[r2SCAN meta-GGA] Ca3Ag8Ga3 (Immm): interband ε2 at 3 eV = 4.0, interband ε2 at 5 eV = 3.7